Simulation summary

crystal & symmetry & system & theory & remark & result \\
\hline
Al$_{5}$In$_{3}$Ga$_{4}$Te$_{2}$Se$_{10}$ & - & 2D sheet & GGA-PBEsol & doubtful & EA 3.91 eV \\
Ir-Co-Pt compound IrCo$_{2}$Pt & I$\bar{4}$m2, #119 & - & GGA-PBEsol & - & ΔH$_{f}$ 0.04 eV atom⁻¹ \\
TiIrSi2 & P21/m & (010) surface, 4.0 Å film & GGA-PBE & - & density of electronic states g(E) within roughly 0.2 eV on either side of the Fermi level 0.539 states/eV per atom \\
Ag-Zr compound AgZr$_{2}$ & I4/mmm, #139 & (001) facet, 12.1 Å thick film & GGA-PBEsol & - & specific surface energy 2.46 J/m² \\
In2PAs & R3m & Pb substituting for In (next to 3 As and 1 P), under +3% of biaxial strain in the (0001) plane ({111} on the underlying cubic axes), 1 in 14 & RPBE & doubtful: it includes the strain energy of another functional's geometry & ΔE$_{sub}$ 0.88 eV \\
WMoSe$_{2}$Te$_{2}$ & P3m1, #156 & neutral W vacancy (site 1 of 2), 36-atom simulation cell, with respect to the elemental phases & DFT-LDA & doubtful: it includes the strain energy of another functional's geometry & formation energy E$_{f}$ 3.50 eV \\
ε-GaTe & - & 2D sheet, layer number N = 1 & PET-OMat-S+D3(BJ) (machine-learned potential) & - & energy of cleavage 0.31 J/m² \\
Sc$_{2}$YInO$_{6}$ (scandium yttrium indium oxide) & R3, #146 & - & r²SCAN & - & conduction-band effective mass 0.57 mₑ \\
BiVC$_{2}$ (bismuth vanadium carbide) & - & 2D sheet & r²SCAN & doubtful & VBM depth below vacuum 6.04 eV \\
InGaNSb & R3m, #160 & - & GGA-PBE & - & cell parameter a 3.941 Å; lattice parameter c 20.05 Å \\
Y$_{2}$ScInN$_{4}$ (yttrium scandium indium nitride) & C2/m, #12 & - & GGA-PBEsol & - & theoretical band gap 0.85 eV \\
WTiTe$_{3}$Se & - & 2D sheet & DFT-LDA & - & density of electronic states g(E) within roughly 0.4 eV on either side of the Fermi level 0.651 states/eV per atom \\